DFT results

Task: estimate the hybrid DFT (HSE06) result for C on Al's site next to N on O's site in α-Al2O3 (R-3c) (charge +1, spin 1/2, about C1 symmetry) (remark: this charge is never the stable one).
Answer: sum of Al atomic spin populations 0.01 electrons, sum of C atomic spin populations 0.01 electrons, sum of N atomic spin populations 0.62 electrons and sum of O atomic spin populations 0.37 electrons

Q: What does r2SCAN on HSE06 geometries give for v_Al in AlN (charge -1, spin 1, about Cs symmetry)?
A: The sum of Al atomic spin populations is 0.00 electrons and the sum of N atomic spin populations is 2.00 electrons.